Sc3LaS4 [Pm-3m, cubic], (001) in-plane biaxial strain of -1.5%; GGA-PBEsol; electronic density of states near the Fermi level (within about 0.2 eV): 0.530 states/eV per atom; energy difference ΔE with respect to the unstrained lattice: 7.573 meV atom⁻¹; avg. in-plane stress (+ = tension): -4.347 GPa
MoP (molybdenum monophosphide) [P-6m2, hexagonal], +2.4% strain applied along the [1-100] axis; GGA-PBEsol; electronic density of states near the Fermi level (within about 0.2 eV): 0.412 states/eV per atom; average v_F: 5.964 10⁵ m/s; energy difference ΔE with respect to the unstrained lattice: 6.876 meV atom⁻¹; applied uniaxial stress (σ > 0 for tension): 6.629 GPa
Ga3PtSr [I4mm, tetragonal]; vdW-DF2; electronic density of states near the Fermi level (within about 0.2 eV): 0.501 states/eV per atom
PdPt7 [Fm-3m, cubic]; r²SCAN (remark: doubtful); electronic density of states near the Fermi level (within about 0.2 eV): 1.813 states/eV per atom